According to DD-r2SCAN, a complex of a vanadium dopant on a Si site and F at an interstitial site in 4H-CSi in P6_3mc, #186 (most stable geometry for each charge state) (remark: not checked against measurements) has a relaxation volume (charge -1, Fermi level at the valence band top) of 12.4 Å³, a relaxation volume (charge -1, Fermi level at the conduction band bottom) of 11.9 Å³, a slope of the formation energy with tensile biaxial strain in the (001) plane (charge -1, Fermi level at the valence band top) of -303 meV/%, a slope of the formation energy with tensile strain under uniaxial stress along [100] (charge -1, Fermi level at the valence band top, minimum over orientations) of -131 meV/% and a slope of the formation energy with tensile strain under uniaxial stress along [100] (charge -1, Fermi level at the valence band top, maximum over orientations) of -100 meV/%.
According to HSEsol, Sn on Hf's site next to Y on Hf's site in monoclinic HfO2 in P21/c (in its lowest form at each charge) (remark: not checked against measurements) has a relaxation volume (charge +1, Fermi level at the valence band top) of 9.1 Å³ and a relaxation volume (charge +1, Fermi level at the conduction band bottom) of 10.9 Å³.
At the r2SCAN level, a complex of a Ga dopant on a Mg site and a Mg-site vacancy in periclase (MgO) (most stable geometry for each charge state) (remark: not checked against measurements) shows a relaxation volume (charge -1, Fermi level at the valence band top) of 0.3 Å³, a relaxation volume (charge -1, Fermi level at the conduction band bottom) of -9.5 Å³, a slope of the formation energy with tensile biaxial strain in the (001) plane (charge -1, Fermi level at the valence band top, minimum over orientations) of -10 meV/%, a slope of the formation energy with tensile biaxial strain in the (001) plane (charge -1, Fermi level at the valence band top, maximum over orientations) of 6 meV/%, a slope of the formation energy with tensile strain under uniaxial stress along [110] (charge -1, Fermi level at the valence band top, minimum over orientations) of -5 meV/% and a slope of the formation energy with tensile strain under uniaxial stress along [110] (charge -1, Fermi level at the valence band top, maximum over orientations) of 11 meV/%.
According to DD-r2SCAN, Hf on Al's site next to Y on Al's site in wurtzite AlN in P63mc (in its lowest form at each charge) (remark: not checked against measurements) has a relaxation volume (charge 0) of 22.3 Å³, a slope of the formation energy with tensile biaxial strain in the (001) plane (charge 0) of -508 meV/%, a slope of the formation energy with tensile strain under uniaxial stress along [100] (charge 0, minimum over orientations) of -194 meV/% and a slope of the formation energy with tensile strain under uniaxial stress along [100] (charge 0, maximum over orientations) of -167 meV/%.